{"formula": "monoclinic P21/c HfO₂ doped with 6.25% Ce on the cation sites", "case": "clamped to the polar phase's (001) plane at -3% biaxial strain, in its own lowest orientation, one quasi-random Hf30Ce2O64 cell", "xc": "LDA", "remark": "not checked against measurements", "mean static k value at fixed strain": 17.4, "ε_⊥ at constant strain (long axis ∥ film normal, twofold axis in the film plane)": 15.1, "average high-frequency dielectric constant ε_∞": 5.19, "smallest principal component of the clamped static dielectric tensor": 14.9, "intermediate principal component of the static permittivity tensor (clamped)": 18.0, "largest principal static dielectric constant at fixed strain": 19.3}
{"formula": "gas-phase reaction [GaH3]2 → 2 GaH3", "xc": "a collision-limit estimate on CCSD(T)//PBE0-D3(BJ)", "remark": "not checked against measurements", "upper limit of log10 k∞ (k∞ in s⁻¹) at 200 °C": 4.9, "upper limit of log10 k∞ (k∞ in s⁻¹) at 300 °C": 7.0, "upper limit of log10 k∞ (k∞ in s⁻¹) at 400 °C": 8.3}
{"formula": "the product complex of the gas-phase reaction Si(CH3)3(N(CH3)2) + B(OH)(OSiH3)2 → Si(CH3)3(OB(OSiH3)2) + HN(CH3)2", "case": "singlet; second reactant: a molecular model of boron's hydroxyl; surface modeled: silica", "xc": "PBE0-D3(BJ)//ωB97X-D3(BJ)", "remark": "not checked against measurements", "enthalpy minus the summed enthalpies of the isolated reactants, all at 298 K [kJ/mol]": -115.3}
{"formula": "clean Si(001)-(2×1) with one subsurface Sb atom just below the reaction site", "case": "reaction Si2H6(g) → Si2H5* + H* (dissociative adsorption) at the two atoms of one dimer (bare Si and bare Si), 2.36 nm² cell", "xc": "RPBE//r2SCAN+rVV10", "remark": "r2SCAN+rVV10 missed its lab check on barriers; its electronic state is in doubt", "E_a from the adsorbed state [eV]": 0.21, "ΔE_TS with reactants at infinite separation as reference [eV]": 0.39, "reverse reaction barrier [eV]": 1.83, "E_a,overall (largest energy increase from any state to a later one) [eV]": 0.39}
{"formula": "Pd on Ir(111) in pseudomorphic registry", "xc": "RPBE", "remark": "the same calculation in r2SCAN+rVV10 missed its lab check on wetting", "binding energy per atom of the first monolayer relative to free atoms (positive = bound) [eV]": 3.41, "energy per film atom to move the first monolayer from on top of the substrate to just below its top layer [eV]": 0.58}
{"formula": "pristine Mo(110)", "case": "reaction MoO2Cl2 → MoO2Cl* + Cl* at a full inhibitor layer of acetylacetone (enol) (bound by Hacac → C5H7O2* + ½ H2; 3.3 per nm²), 1.54 nm² cell", "xc": "r2SCAN+rVV10", "remark": "an unconfirmed saddle", "reacting Mo-Cl distance at the transition state (shorter of two) [Å]": 2.43, "transition-state Mo-Cl distance of the reacting pairs, longer of the two [Å]": 3.57}
{"formula": "pristine Ru(0001)", "case": "reaction [C4H10O3P]* + HfI4 → I* + [C4H10O3P]HfI3* at a full inhibitor layer of butylphosphonic acid (bound by BuPO3H2 → PC4H10O3* + ½ H2; 5.7 per nm²), less one molecule per cell,, 1.57 nm² cell", "xc": "r2SCAN+rVV10", "remark": "not checked against measurements; includes a rearrangement of the surface; the reference layer relaxed to a lower form; the top may be a constrained point on the way into the layer", "ΔE‡ relative to the separated reactants [eV]": 0.98}
{"formula": "Li and Hf co-doped wurtzite GaN (12.5% and 25% of cation sites, respectively)", "case": "stress-free, one quasi-random Ga30Hf12Li6N48 cell", "xc": "r2SCAN+rVV10", "remark": "this method missed its lab check", "in-plane optical dielectric constant (perpendicular to c)": 5.75, "high-frequency dielectric constant parallel to the c axis": 6.06}
{"formula": "gaseous GeCl4(PMe3)", "case": "name: tetrachloro(trimethylphosphine)germanium", "xc": "r2SCAN-D4//ωB97X-D3(BJ)", "remark": "not checked against measurements", "vertical ionization energy [eV]": 9.11, "adiabatic ionization potential (cation consists of loosely bound fragments) [eV]": 7.39, "EA_v [eV]": 0.72, "adiabatic electron affinity EA_ad [eV]": 1.87, "VDE (anion) [eV]": 2.76}
{"formula": "an O vacancy near the interface of amorphous Al2O3 on amorphous InGaZn4O7", "case": "0.2 Å into the amorphous Al2O3 from interface 1, total charge 0, reaction: the O vacancy + H2 → 2 H on its cations", "xc": "r2SCAN + transition-state theory with a kT/h prefactor", "remark": "one path at one site in one model; not checked against measurements", "decadic logarithm of the forward rate constant in 1/s, corrected for zero-point energy, at 125 °C": 6.2, "decadic logarithm of the forward rate constant in 1/s, corrected for zero-point energy, at 400 °C": 9.1, "log10(k_rev/s⁻¹) with zero-point energy correction at 125 °C": -4.6, "log10(k_rev/s⁻¹) with zero-point energy correction at 400 °C": 2.8}
{"formula": "one Ir atom on a free-standing h-BN monolayer with a four-atom vacancy (one B atom plus its three nearest neighbors removed)", "case": "at the transition state for passing through", "xc": "r2SCAN+rVV10", "perpendicular distance from the mid-plane of the sheet [Å]": 0.00, "QTAIM charge of Ir [e]": -0.29, "atomic moment of iridium by Hirshfeld analysis [μB]": 0.99, "M_tot [μB]": 1, "minimum Ir–B separation [Å]": 2.14, "E_def(sheet) [eV]": 2.91}
{"formula": "amorphous Al₂SiO₅ network", "case": "reaction Al-O + H2O → Al-OH + H-O of one molecule with one Al-O bond, at one 1.81 Å bond picked as typical, with the attacked Al bonded to 4 O, and the leaving O to 3 Al at angles of 110° and 115° to the bond, before the molecule comes", "xc": "r2SCAN+rVV10", "remark": "a learned potential made the glass", "net atomic charge on the attacked Al (Bader) [e]": 2.49, "Bader charge q(O) of the leaving atom [e]": -1.66}
{"formula": "gaseous Me-amd", "case": "name: the neutral radical of the N,N'-dimethylacetamidinato ligand", "xc": "binary-encounter-Bethe (BEB) theory on Hartree-Fock orbitals with an ωB97M-V threshold", "remark": "not checked against measurements", "total electron-impact ionization cross section at 70 eV [Å²]": 13.4, "total electron-impact ionization cross section at 100 eV [Å²]": 13.2, "total electron-impact ionization cross section at 200 eV [Å²]": 10.7, "total electron-impact ionization cross section at 500 eV [Å²]": 6.37, "total electron-impact ionization cross section at 1000 eV [Å²]": 3.88}
{"formula": "amorphous In-Ga-Zn-O (In:Ga:Zn = 4:2:3)", "case": "Zn atom (neighbours O at 1.92, 1.96, 1.99 and 2.02 Å; nearest metal Ga at 3.07 Å; 2.33 Å from the defect) at an O vacancy (charge +1; the missing O was bonded to 1 In, 1 Ga and 1 Zn; nearest metals Ga at 1.9 Å, Zn at 2.3 Å, In at 2.6 Å, Zn at 3.0 Å and In at 3.5 Å)", "xc": "r2SCAN", "remark": "a learned potential made the glass; it may ionize in a larger cell; this form is never the stable one in HSE06", "s-orbital spin population in the atom's PAW sphere [electrons]": -0.001, "p-orbital spin population in the atom's PAW sphere [electrons]": 0.003, "spin-up minus spin-down d occupation in the atom's PAW sphere [electrons]": 0.010}
{"formula": "low-cristobalite SiO₂ (101) facet terminated by single silanols at 4.9/nm²", "case": "surface Si atom (bonded to 3 O, and to Ge of the adsorbate; 1.7 Å below the adsorbate-free surface's top heavy atom) beside reacted GeH2 (turned into GeH3O (with OH from the slab, on Si)), coverage 0.61 per nm²", "xc": "r2SCAN+rVV10", "remark": "other products may be lower", "minimum Si–O bond length [Å]": 1.62, "d_max(Si–O) [Å]": 1.63, "Si(surface)-Ge(adsorbate) bond distance [Å]": 2.38}
{"formula": "a free-standing (011) film of 8 cation layers cut from monoclinic (P21/c) HfO2", "case": "with 3 NH3 taken up on each face per 37 Å² cell", "xc": "r2SCAN+rVV10", "remark": "not checked against measurements; sensitive to the arrangement of H", "average Bader charge on the cations of cation plane 7, counting from the surface of higher vacuum energy [e]": 2.65, "average Bader charge on the cations of cation plane 8, counting from the surface of higher vacuum energy [e]": 2.63}
{"formula": "amorphous Al₂O₃ with 7.2×10¹⁴ OH/cm²", "case": "inhibitor layer of acetylacetone (enol) (bound by Hacac + OH* → C5H7O2* + H2O), 1.11 nm² cell", "xc": "HSE06-D3(BJ)//r2SCAN+rVV10", "remark": "r2SCAN+rVV10 missed its lab check on layers' densities and losses; one patch of a glass that a learned potential made; the slab has a lower form", "reaction energy per added molecule from 0 to 0.9 per nm² [eV]": -0.71, "reaction energy per added molecule from 0.9 to 1.8 per nm² [eV]": -0.64, "reaction energy per added molecule from 1.8 to 2.7 per nm² [eV]": -0.01, "reaction energy per added molecule from 2.7 to 3.6 per nm² [eV]": 0.13, "reaction energy per added molecule from 3.6 to 4.5 per nm² [eV]": 1.17}
{"formula": "amorphous In-Ga-Zn-O (In:Ga:Zn = 5:1:6)", "case": "Zn atom (bonded to 4 O; 3.22 Å from the defect) at interstitial H (charge -1; as a hydroxyl; nearest metals Zn at 2.4 Å, Ga at 2.5 Å, Zn at 2.6 Å, In at 2.8 Å and In at 3.0 Å)", "xc": "HSE06 on r2SCAN geometries", "remark": "such values missed their lab check; a learned potential made the glass; it may ionize in a larger cell; metals trap two of the electrons, and in HSE06 such forms are almost never as stable as charge +1", "⁶⁷Zn quadrupolar coupling constant C_Q [MHz]": 29.2}
{"formula": "a-InGaZnO (In:Ga:Zn = 2:2:1) with one O atom replaced by N", "case": "at an O site originally bonded to Ga at 1.89 Å, In at 2.08 Å, In at 2.09 Å, Fermi level at the conduction band minimum, against ½N2 and ½O2", "xc": "HSE06 (relaxed in HSE06)", "remark": "a learned potential made the glass; not checked against measurements, and a related check on crystals missed; one site in one model", "defect formation energy E^f[X^q] for q = +1 [eV]": 4.59, "defect formation energy E^f[X^q] for q = 0 [eV]": 4.54, "defect formation energy E^f[X^q] for q = -1 [eV]": 3.34}
{"formula": "gas-phase reaction WCl5 + Si(OH)(NH2)3 → W(OSi(NH2)3)Cl4 + HCl", "case": "second reactant: a molecular model of a silanol on nitride; surface modeled: silicon nitride", "xc": "transition-state theory with Eckart tunneling on PBE0-D3(BJ)//ωB97X-D3(BJ)", "remark": "not checked against measurements; overstated, as the saddle lies below the reactants; strong spin-orbit coupling is left out", "log10 k at 100 °C (high-pressure limit, k in cm³ molecule⁻¹ s⁻¹)": -11.4, "log10 k at 200 °C (high-pressure limit, k in cm³ molecule⁻¹ s⁻¹)": -12.3, "log10 k at 300 °C (high-pressure limit, k in cm³ molecule⁻¹ s⁻¹)": -12.8, "log10 k at 400 °C (high-pressure limit, k in cm³ molecule⁻¹ s⁻¹)": -13.1}
{"formula": "a-InGaZnO₄ obtained at a quenching rate of 3 K ps⁻¹", "case": "Ga atom (bonded to 4 O; 3.24 Å from the defect) at an O vacancy (charge 0; the missing O was bonded to 1 In, 1 Ga and 2 Zn; nearest metals Zn at 1.4 Å, Zn at 1.7 Å, In at 2.3 Å, Ga at 2.7 Å and Ga at 3.1 Å)", "xc": "LAK on r2SCAN geometries", "remark": "such values missed their lab check; a learned potential made the glass; includes a lasting rearrangement of the glass", "⁷¹Ga C_Q [MHz]": 3.6}
{"formula": "gas-phase reaction Ir(acac)(cod) + NH3 → Ir(NH2)(cod) + Hacac", "case": "acac: acetylacetonato, cod: 1,5-cyclooctadiene", "xc": "CCSD(T)//PBE0-D3(BJ)", "remark": "not checked against measurements; a species has a lower, rearranged form", "molar enthalpy of reaction, Δ_rH_m, at 298 K [kJ/mol]": 184.1}
{"formula": "the aqueous cleavage of the Si-N bond of Si(OH)3-NHSiH3 (a cluster model of silicon nitride) by F⁻", "case": "3 further explicit waters, etchant at 1 mol/L, associative path", "xc": "PBE0-D3(BJ)/SMD//B3LYP-D4", "remark": "this method missed its lab check; ωB97M-V's Si-N barriers are far below those from measured etch rates", "maximum Gibbs energy rise from the reactants or any minimum to a later transition state at 25 °C [kJ/mol]": 60.4, "log10 k (Eyring, per bond, k in s⁻¹, 25 °C, 1 M etchant)": 2.2}
{"formula": "CdTe", "sg": "F-43m, No. 216", "case": "60° perfect dislocation, Burgers vector 1/2⟨110⟩, line along ⟨110⟩, glide plane (111), core structure: glide set, with a 5/7 ring and a single period, dipole array with cores 22 Å apart", "xc": "r2SCAN", "remark": "not checked against measurements", "shortest Cd-Te bond length at the Te core [Å]": 2.77, "length of the most extended cadmium–tellurium bond at the tellurium core [Å]": 3.01, "Te-Te bond length at the Te core [Å]": 2.81}